{"compound": "monoclinic ZrO2", "space_group": "P21/c", "system": "Cl on the O site complexed with a F interstitial, charge -1, spin 1/2, on the O site with 3 Zr at a mean 2.09 Å, about C1 symmetry, nucleus: Zr with 7 O at 2.05 to 2.28 Å, 5.63 Å from the atom with the most spin", "method": "r2SCAN on HSE06 geometries", "remark": "hardly checked against measurements for such a metal; much of the isotropic part may be the PAW potential's error; the isotropic part is numerically unsure by about 3 MHz; the orbital term is left out, and may be large; the isotropic part lacks core polarization; in a test radical the isotropic part was over 25% off the all-electron value", "isotropic ⁹¹Zr HFCC [MHz]": -4.16}
{"compound": "HfZrO4", "space_group": "Pc", "system": "La on Zr's site next to La on Zr's site, polar orthorhombic phase, Hf and Zr in alternate (001) planes, charge -1, spin 1/2, about C1 symmetry, nucleus: Zr with 7 O at 2.02 to 2.28 Å, 2.12 Å from the atom with the most spin", "method": "r2SCAN on HSE06 geometries", "remark": "this charge is never the stable one; the isotropic part is numerically unsure by about 3 MHz; the isotropic part lacks core polarization; in a test radical the isotropic part was over 25% off the all-electron value", "isotropic ⁹¹Zr HFCC [MHz]": 12.5}